Crystal	Space group	Theory	Main component Vzz of the EFG tensor at Pt [×10²¹ V/m²]	(Vxx − Vyy)/Vzz at the Pt site	Main component Vzz of the EFG tensor at Au [×10²¹ V/m²]	(Vxx − Vyy)/Vzz at the Au site	Size of the Au NMR quadrupolar coupling CQ [MHz]	Maximum gold nuclear quadrupole resonance (NQR) frequency [MHz]
Pt2Ag3Au2	C2/m	r2SCAN	2.92	0.62	-5.91	0.45	78.1	40.4